Calculated properties

| compound | case | method | remark | result |
|---|---|---|---|---|
| SiO2 (amorphous, OH coverage 4.1 nm⁻²) | reaction (O)2Sn(NMe2)2* + H2O → (O)2Sn(NMe2)(OH)* + HNMe2 (co-reactant's ligand exchange; following O-H* + Sn(NMe2)4 → O-Sn(NMe2)3* + HNMe2 and then O-H* + O-Sn(NMe2)3* → (O)2Sn(NMe2)2* + HNMe2; the grafted Sn is bonded to two O of the surface), 1.45 nm² cell | rev-vdW-DF2//r2SCAN+rVV10 | not checked against measurements; one patch of a glass that a learned potential made | reactant E_ad (negative for exothermic adsorption) -0.66 eV; overall reaction energy ΔE (isolated reactants → isolated products) 0.04 eV; final-state energy with the by-product desorbed, referenced to the isolated reactants (best site found) -0.22 eV; net energy change for adsorption plus surface reaction, starting from separated reactants and excluding product desorption -1.40 eV; volatile by-product desorption energy 1.44 eV |
| slab of Si(111) in which every first-layer atom is bonded to one OH | etch step (*Si)3Si(OH) + HF(g) → (*Si)2SiF(OH) + *SiH (HF breaking the Si-Si back bond), 1.15 nm² cell | rev-vdW-DF2//r2SCAN+rVV10 | not checked against measurements | initial-state adsorption energy E_ad (negative for binding) -0.78 eV; product energy relative to the separated reactants -0.68 eV |
| otherwise H-terminated Ge(110) | reaction Si(SiH3)4(g) → Si(SiH3)3* + SiH3* (dissociative adsorption) at two bonded surface atoms (bare Ge and bare Ge), 1.36 nm² cell | RPBE//r2SCAN+rVV10 | not checked against measurements | pre-reaction adsorption energy, negative when bound 0.44 eV; reaction energy from separated reactants to product 0.01 eV |